IrGe on Ge(001)
functional: DFT (r2SCAN)
interfacial energy per unit area (γ_int): 0.91 J/m^2

Al on top of AlSb(110)
functional: DFT (r2SCAN)
interfacial energy per unit area (γ_int): 1.01 J/m^2

HfPt₃ on top of 4H-SiC(0001)
functional: DFT (r2SCAN)
interfacial energy per unit area (γ_int): 1.47 J/m^2

Cd on top of ZnS(001)
functional: DFT (r2SCAN)
interfacial energy per unit area (γ_int): 0.20 J/m^2